First-principles data

| Crystal | Symmetry | Case | Method | Relative change in volume ΔV/V_0 [%] |
|---|---|---|---|---|
| Rb2Sn2H5Br | P4/mmm | at 2 GPa | DFT-PBE | -9.277 |